First-principles data

| Crystal | Space group | Case | Method | Remark | Result |
|---|---|---|---|---|---|
| α-cristobalite SiO2(101) with 4.9 single silanols per nm² | - | reaction Zn-O-H* + ZnEt2 → Zn-O-ZnEt* + C2H6 (next cycle's ligand exchange; following O-H* + ZnMe2 → O-ZnMe* + CH4 and then O-ZnMe* + H2O → O-Zn(OH)* + CH4; the grafted Zn is bonded to one O and one OH of the surface), 1.63 nm² cell | r²SCAN+rVV10 | this method missed its lab check on barriers; a barrierless path may exist; the reference surface relaxed to a lower form | activation barrier (from the adsorbed state) 1.12 eV; transition-state energy (relative to the separated reactants) 0.36 eV; reverse barrier (from the adsorbed products) 1.59 eV; overall barrier (largest rise from any state to a later one, desorption included) 1.12 eV |
| amorphous In-Zn oxide (In:Zn = 1:1) | - | Zn atom (bonded to 4 O; 3.28 Å from the defect) at an O vacancy (charge +2; the missing O was bonded to 1 In and 3 Zn; nearest metals In at 1.9 Å, Zn at 2.2 Å, Zn at 2.6 Å, Zn at 3.0 Å and Zn at 3.3 Å) | DFT-r2SCAN | such values missed their lab check; a learned potential made the glass; includes a lasting rearrangement of the glass | quadrupole coupling C_Q of ⁶⁷Zn 16.7 MHz; field-gradient asymmetry η 0.68 |
| a-InGaO (In:Ga = 1:5) | - | O atom (bonded to 3 Ga; 2.72 Å from the defect) at an O vacancy with one H 2.9 Å away (charge -1; as H on metal; the missing O was bonded to 4 Ga; the metals nearest to the vacant site are Ga at 1.4 Å, Ga at 1.5 Å, Ga at 2.4 Å, Ga at 3.5 Å and Ga at 3.8 Å) | LAK on r²SCAN geometries | such values missed their lab check; a learned potential made the glass; metals trap two of the electrons, and in HSE06 such forms are almost never as stable as charge +1 | quadrupole coupling C_Q of ¹⁷O 5.52 MHz |
| fluorine incorporated in place of oxygen in an amorphous InGaZnO4 network quenched at 270 kelvin per picosecond | - | O site, original bond lengths Ga–O 1.83 Å, Zn–O 2.02 Å, In–O 2.14 and 2.21 Å | HISS | a learned potential made the glass; not checked against measurements; one site in one model | Fermi level, counted upwards from the conduction band minimum, at which the ion takes two electrons and parts into a neutral O vacancy and a distant ion (charge +1) -0.03 eV |
| cubic yttria | Ia-3, cubic | fluorine replacing oxygen paired with nitrogen replacing oxygen (F_O–N_O), charge +1, spin 1/2, about C1 symmetry, nucleus: N with 4 Y at 2.31 to 2.48 Å, part of the defect and with the most spin | PBEsol on HSE06 geometries | - | isotropic ¹⁴N hyperfine coupling a 12.7 MHz; axial ¹⁴N hyperfine coupling b (A∥ = a + 2b) 32.0 MHz; quadrupole coupling eQVzz/h of ¹⁴N 5.86 MHz; net spin on the atom (in its Voronoi cell) 0.777 electrons |
| H-Si(110) surface with each top Si atom singly terminated | - | etch step (*Si)(*SiH)2Si• + CCl4(g) → (*Si)(*SiH)2SiCl + CCl3(g) (the dangling bond taking Cl from CCl4), 1.25 nm² slab model | RPBE//r²SCAN+rVV10 | r2SCAN+rVV10 missed its lab check on barriers; no saddle was found; semilocal DFT tends to lower or remove radicals' barriers; the barrier from the intact adsorbed state is unknown | overall barrier (largest rise from any state to a later one, desorption included) 0.00 eV |
| the aqueous cleavage of the Si-N bond of Si(NH2)F2-N(SiH3)2 (a cluster model of silicon nitride) by two HF | - | 3 further explicit waters, etchant at 1 mol/L, its parts already together, associative path | ωB97M-V/SMD//B3LYP-D4 | this method missed its lab check; rough, as its top isn't a saddle; ωB97M-V's Si-N barriers are far below those from measured etch rates | Gibbs energy barrier at 25 °C (largest rise from the reactants or any minimum reached first) 39.3 kJ/mol; log10 of the Eyring rate per bond in s⁻¹ (25 °C, 1 mol/L of preassociated etchant) 5.9 |
| Nb (niobium) | Im-3m, cubic | Nb-site Hf impurity at the edge dislocation (b = 1/2⟨111⟩), b = 1/2⟨111⟩, line direction ⟨112⟩, slip plane (110), defect spacing of 8.0 Å along the line | RPBE on PBEsol geometries | the same calculation in r2SCAN missed its lab check in other metals | binding energy to the dislocation (positive if they attract) 0.46 eV |
| Au(111) (clean surface) | - | ordered monolayer of the phosphonic acid C4H11O3P (R-PO(OH)2 → RPO3* + H2, R = butyl), 3.92 molecules/nm², 2 per cell | rev-vdW-DF2 | this kind of calculation missed its lab check; without the herringbone reconstruction | monolayer thickness (from the uncoated surface's top atom to the molecules', not counting H) 6.7 Å |
| acid hydrolysis of the Si–O bond in the SiO2 cluster model Si(OSiH3)2F-OSiH3 by aqueous H3O⁺ | - | 3 extra explicit H2O, [etchant] = 1 M, associative pathway | DLPNO-CCSD(T)/CBS//B3LYP-D4 plus ωB97M-V/SMD solvation | this method missed its lab check; in ωB97M-V/SMD it lies below a neighboring minimum, so is no barrier from that side; probably too high, as the hydronium must stay beside the bond | Gibbs energy of the third transition state relative to the separated reactants (Si-O breaks, 25 °C) 91.2 kJ/mol |
| zinc-blende aluminum phosphide | - | tantalum replacing aluminum (Ta_Al), charge state +2 | DFT-PBEsol | from a small supercell, whose images affect the defect strongly | distance from Ta to P (the 4 nearest P) 2.39 Å; stretching force constant between Ta and P (the 4 nearest P) 11.3 eV/Å² |
| a-InZnO (In:Zn = 5:1) | - | O atom (neighbours Zn at 2.02 Å (which has 5 O), In at 2.14 Å (6 O), In at 2.24 Å (5 O), In at 2.29 Å (5 O)), pristine structure from quench run 4, 1 eV line broadening, absolute energy scale set by the measured peak of ZnO | r²SCAN with a full core hole | not checked against measurements; a learned potential made the glass | peak cross-section of the O K-edge absorption (1st of 3 peaks) 1.28 Mb; peak cross-section of the O K-edge absorption (2nd of 3 peaks) 0.64 Mb; peak cross-section of the O K-edge absorption (3rd of 3 peaks) 0.43 Mb |
| Mo(acac)2* → Mo(acac)* + acac* on Mo(111) | - | acac: acetylacetonate | optB88-vdW//rev-vdW-DF2 | this method puts whole depositions too far uphill | reaction energy (each species adsorbed separately) -0.17 eV |
| reaction RhF6(g) + 2 NH3(g) → Rh(s) + N2(g) + 6 HF(g) | - | - | CCSD(T) with measured sublimation enthalpies | - | reaction enthalpy at 298 K -9.75 eV |
| amorphous In-Ga oxide (In:Ga = 3:1) | - | In atom (bonded to 6 O; to 5 O without the defect; 3.79 Å from the defect) at an O vacancy holding two H (charge +2; as one H on metal and a hydroxyl; the missing O was bonded to 4 In; nearest metals In at 2.2 Å, In at 2.2 Å, In at 2.2 Å, In at 2.7 Å and In at 3.8 Å) | DFT-r2SCAN | such values missed their lab check, which had only other elements; a learned potential made the glass | quadrupole coupling C_Q of ¹¹⁵In -244 MHz; field-gradient asymmetry η 0.75 |
| OH-containing amorphous SiO2 (OH/Si molar ratio 1/6, cell composition Si36O75H6) | - | reaction Si-O + HBr → Si-Br + H-O of one molecule with one Si-O bond, for one 1.64 Å Si–O bond chosen for its low-energy transition state, attacked Si coordinated by 4 O, leaving O by 2 Si, Si–O–Si angle 125° | transition-state theory on r²SCAN+rVV10 | not checked against measurements; the glass is a bond-switching model; the highest of 2 saddles; rough, as the saddle's unstable mode wasn't resolved; a higher saddle may lie on the way; no tunnelling or back reaction | log10 of the prefactor in s⁻¹ (including the zero-point term, 900 °C) 10.6 |